NaCdAlCl6 (space group No. 149) by r2SCAN+rVV10 shifted to the HSE06 gap → refractive index in the long-wavelength limit 1.75, optical dielectric constant 3.06, refractive index n (λ = 589 nm) 1.77, double refraction at long wavelengths 0.031, birefringence value (Δn) at λ = 589 nm 0.033, V-number 45
LiZrRuSb (space group F-43m) by r2SCAN shifted to the HSE06 gap → refractive index in the long-wavelength limit 4.00, optical dielectric constant 16.0, refractive index n (λ = 589 nm) 4.93, direct absorption onset at α = 1 μm⁻¹ 2.46 eV, calculated absorption edge offset above Eg 0.56 eV, direct absorption onset at α = 10 μm⁻¹ 2.50 eV
Ba2As2Te5 (space group No. 4) by r2SCAN+rVV10 shifted to the HSE06 gap → refractive index in the long-wavelength limit 3.60, optical dielectric constant 13.0, refractive index n (λ = 589 nm) 3.46, double refraction at long wavelengths 0.532, birefringence value (Δn) at λ = 589 nm 0.219, direct absorption onset at α = 1 μm⁻¹ 0.77 eV
K3Na3HgF8 (space group No. 166) by r2SCAN shifted to the HSE06 gap → refractive index in the long-wavelength limit 1.43, optical dielectric constant 2.03, refractive index n (λ = 589 nm) 1.44, double refraction at long wavelengths 0.004, birefringence value (Δn) at λ = 589 nm 0.005, V-number 62
RbLaTa2O7 (space group P4/mmm) by r2SCAN shifted to the HSE06 gap → refractive index in the long-wavelength limit 1.94, optical dielectric constant 3.78, refractive index n (λ = 589 nm) 1.98, double refraction at long wavelengths 0.047, birefringence value (Δn) at λ = 589 nm 0.044, V-number 37
Ba3Sr3Sb2N2 (space group P63/mmc) by r2SCAN+rVV10 shifted to the HSE06 gap → refractive index in the long-wavelength limit 2.86, optical dielectric constant 8.16, refractive index n (λ = 589 nm) 3.43, double refraction at long wavelengths 0.010, birefringence value (Δn) at λ = 589 nm 0.008, direct absorption onset at α = 1 μm⁻¹ 1.52 eV
C2H10As2N2O4 (space group No. 15) by r2SCAN+rVV10 shifted to the HSE06 gap → refractive index in the long-wavelength limit 1.71, optical dielectric constant 2.92, refractive index n (λ = 589 nm) 1.74, double refraction at long wavelengths 0.065, birefringence value (Δn) at λ = 589 nm 0.072, V-number 36
AgCd2(BO3)2 (space group No. 2) by r2SCAN shifted to the HSE06 gap → refractive index in the long-wavelength limit 2.05, optical dielectric constant 4.19, refractive index n (λ = 589 nm) 2.84, double refraction at long wavelengths 0.332, birefringence value (Δn) at λ = 589 nm 1.414, direct absorption onset at α = 1 μm⁻¹ 2.08 eV
C26H32N10NiS2 (space group No. 2) by r2SCAN+rVV10 shifted to the HSE06 gap → refractive index in the long-wavelength limit 1.70, optical dielectric constant 2.90, refractive index n (λ = 589 nm) 1.73, double refraction at long wavelengths 0.162, birefringence value (Δn) at λ = 589 nm 0.177, V-number 36
Sc6MoO12 (space group No. 148) by r2SCAN shifted to the HSE06 gap → refractive index in the long-wavelength limit 2.20, optical dielectric constant 4.86, refractive index n (λ = 589 nm) 2.29, double refraction at long wavelengths 0.035, birefringence value (Δn) at λ = 589 nm 0.033, V-number 19
Tl3Bi2NpS6 (space group No. 12) by r2SCAN+rVV10 shifted to the HSE06 gap → refractive index in the long-wavelength limit 3.07, optical dielectric constant 9.40, refractive index n (λ = 589 nm) 3.50, double refraction at long wavelengths 0.014, birefringence value (Δn) at λ = 589 nm 0.082, direct absorption onset at α = 1 μm⁻¹ 1.77 eV
BaAg2SnSe2S2 (space group No. 5) by r2SCAN+rVV10 shifted to the HSE06 gap → refractive index in the long-wavelength limit 2.56, optical dielectric constant 6.53, refractive index n (λ = 589 nm) 2.81, double refraction at long wavelengths 0.179, birefringence value (Δn) at λ = 589 nm 0.276, direct absorption onset at α = 1 μm⁻¹ 2.38 eV
Cu3VTe3Se (space group No. 160) by r2SCAN shifted to the HSE06 gap → refractive index in the long-wavelength limit 3.20, optical dielectric constant 10.2, refractive index n (λ = 589 nm) 4.42, double refraction at long wavelengths 0.106, birefringence value (Δn) at λ = 589 nm 0.362, direct absorption onset at α = 1 μm⁻¹ 1.72 eV
Ag2CrO4 (silver chromate) (space group No. 121) by r2SCAN shifted to the HSE06 gap → refractive index in the long-wavelength limit 2.26, optical dielectric constant 5.12, refractive index n (λ = 589 nm) 2.68, double refraction at long wavelengths 0.073, birefringence value (Δn) at λ = 589 nm 0.449, direct absorption onset at α = 1 μm⁻¹ 2.14 eV
matsubaraite (Sr4Ti5Si4O22) (space group No. 12) by r2SCAN shifted to the HSE06 gap → refractive index in the long-wavelength limit 1.94, optical dielectric constant 3.78, refractive index n (λ = 589 nm) 1.99, double refraction at long wavelengths 0.101, birefringence value (Δn) at λ = 589 nm 0.115, V-number 27
Rb2BrF7 (space group No. 15) by r2SCAN shifted to the HSE06 gap → refractive index in the long-wavelength limit 1.70, optical dielectric constant 2.90, refractive index n (λ = 589 nm) 1.75, double refraction at long wavelengths 0.078, birefringence value (Δn) at λ = 589 nm 0.095, V-number 23
CuPt2S4 (space group No. 10) by r2SCAN shifted to the HSE06 gap → refractive index in the long-wavelength limit 3.84, optical dielectric constant 14.8, refractive index n (λ = 589 nm) 4.84, double refraction at long wavelengths 0.755, birefringence value (Δn) at λ = 589 nm 1.103, direct absorption onset at α = 1 μm⁻¹ 1.41 eV
C14H13AgBF4N5 (space group No. 2) by r2SCAN+rVV10 shifted to the HSE06 gap → refractive index in the long-wavelength limit 1.80, optical dielectric constant 3.23, refractive index n (λ = 589 nm) 1.88, double refraction at long wavelengths 0.552, birefringence value (Δn) at λ = 589 nm 0.683, V-number 12
Rb2CuF5 (space group No. 123) by r2SCAN shifted to the HSE06 gap → refractive index in the long-wavelength limit 1.54, optical dielectric constant 2.36, refractive index n (λ = 589 nm) 1.57, double refraction at long wavelengths 0.112, birefringence value (Δn) at λ = 589 nm 0.150, V-number 18
Cs2K3NpO6 (space group No. 12) by r2SCAN shifted to the HSE06 gap+SOC → refractive index in the long-wavelength limit 1.79, optical dielectric constant 3.20, refractive index n (λ = 589 nm) 1.83, double refraction at long wavelengths 0.010, birefringence value (Δn) at λ = 589 nm 0.013, V-number 23
CsAu(SO4)2 (space group No. 14) by r2SCAN shifted to the HSE06 gap → refractive index in the long-wavelength limit 1.78, optical dielectric constant 3.17, refractive index n (λ = 589 nm) 1.84, double refraction at long wavelengths 0.179, birefringence value (Δn) at λ = 589 nm 0.223, V-number 15
Cs3UF7 (space group No. 8) by r2SCAN+U shifted to the HSE06 gap → refractive index in the long-wavelength limit 1.49, optical dielectric constant 2.21, refractive index n (λ = 589 nm) 1.50, double refraction at long wavelengths 0.011, birefringence value (Δn) at λ = 589 nm 0.011, V-number 75
Ca5NbN5 (space group No. 8) by r2SCAN shifted to the HSE06 gap → refractive index in the long-wavelength limit 2.40, optical dielectric constant 5.75, refractive index n (λ = 589 nm) 2.68, double refraction at long wavelengths 0.133, birefringence value (Δn) at λ = 589 nm 0.526, direct absorption onset at α = 1 μm⁻¹ 1.71 eV
CsMnF4 (space group No. 85) by r2SCAN+U shifted to the HSE06 gap → refractive index in the long-wavelength limit 1.60, optical dielectric constant 2.55, refractive index n (λ = 589 nm) 1.63, double refraction at long wavelengths 0.006, birefringence value (Δn) at λ = 589 nm 0.029, V-number 21
RbPuSnCl6 (space group P312) by r2SCAN+rVV10 shifted to the HSE06 gap → refractive index in the long-wavelength limit 1.71, optical dielectric constant 2.91, refractive index n (λ = 589 nm) 1.73, double refraction at long wavelengths 0.053, birefringence value (Δn) at λ = 589 nm 0.059, V-number 37
NaMg2In2Cl7 (space group No. 12) by r2SCAN+rVV10 shifted to the HSE06 gap → refractive index in the long-wavelength limit 1.88, optical dielectric constant 3.52, refractive index n (λ = 589 nm) 1.94, double refraction at long wavelengths 0.014, birefringence value (Δn) at λ = 589 nm 0.017, V-number 21
wolframite-type scandium tantalate by r2SCAN shifted to the HSE06 gap → refractive index in the long-wavelength limit 2.08, optical dielectric constant 4.34, refractive index n (λ = 589 nm) 2.13, double refraction at long wavelengths 0.081, birefringence value (Δn) at λ = 589 nm 0.087, V-number 37
Zn3TeSe2 (space group Cc) by r2SCAN+rVV10 shifted to the HSE06 gap → refractive index in the long-wavelength limit 2.57, optical dielectric constant 6.62, refractive index n (λ = 589 nm) 2.79, double refraction at long wavelengths 0.003, birefringence value (Δn) at λ = 589 nm 0.012, direct absorption onset at α = 1 μm⁻¹ 2.35 eV
Cs2S2O8 (cesium persulfate) (space group No. 14) by r2SCAN shifted to the HSE06 gap → refractive index in the long-wavelength limit 1.56, optical dielectric constant 2.43, refractive index n (λ = 589 nm) 1.57, double refraction at long wavelengths 0.088, birefringence value (Δn) at λ = 589 nm 0.094, V-number 72
MgInVS4 (space group No. 74) by r2SCAN shifted to the HSE06 gap → refractive index in the long-wavelength limit 2.47, optical dielectric constant 6.09, refractive index n (λ = 589 nm) 2.86, double refraction at long wavelengths 0.212, birefringence value (Δn) at λ = 589 nm 0.765, direct absorption onset at α = 1 μm⁻¹ 1.98 eV
RbBaPuO4 (space group No. 107) by r2SCAN shifted to the HSE06 gap → refractive index in the long-wavelength limit 1.94, optical dielectric constant 3.78, refractive index n (λ = 589 nm) 2.00, double refraction at long wavelengths 0.135, birefringence value (Δn) at λ = 589 nm 0.143, V-number 21
C11H12O3 (space group No. 5) by r2SCAN+rVV10 shifted to the HSE06 gap → refractive index in the long-wavelength limit 1.80, optical dielectric constant 3.23, refractive index n (λ = 589 nm) 1.86, double refraction at long wavelengths 0.407, birefringence value (Δn) at λ = 589 nm 0.475, V-number 18